Q: What does HSE12+SOC give for the monoclinic In3Al2NP4 (010) surface (Cm, monoclinic) (3.9 Å thick)?
A: The ionization potential is 6.41 eV.